First-principles data

| Crystal | Symmetry | Case | Method | Remark | Result |
|---|---|---|---|---|---|
| BiSb3Se6 | - | nanosheet | optB88-vdW | - | electron affinity 5.25 eV |
| tetragonal hafnium(II) hydride | - | - | DFT-LDA | - | bulk modulus 167 GPa |
| MoS2 | - | sheet | DFT (PBEsol) | - | theoretical band gap 1.82 eV |
| TiSn2S4Se2 | - | nanosheet | r2SCAN meta-GGA | doubtful | ionization potential 6.38 eV |
| Bi2Se3 | - | sheet, +1% biaxial strain in its plane | DFT (PBE) | - | energy relative to the unstrained cell 1.230 meV/atom; mean in-plane stress, positive in tension 0.785 N/m |
| ordered Mg0.625Zn0.375Se | No. 160 | - | MACE-MPA-0 (machine-learned potential) | - | formation energy -0.88 eV/atom |
| CsO3Cl | No. 62 | - | HSE06@PBE | - | theoretical band gap 7.32 eV |
| TaWS4 | No. 187 | biaxial ε_∥ = +1%, (0001) plane | rSCAN | - | density of states within about 0.2 eV of the Fermi level 0.381 states/eV per atom |